Crystal, Symmetry, Case, Method, Change in total supercell magnetisation on introducing a vacancy [μB]
thortveitite-type Sc2Ge2O7, C2/m, neutral O vacancy, HSE06, 0.00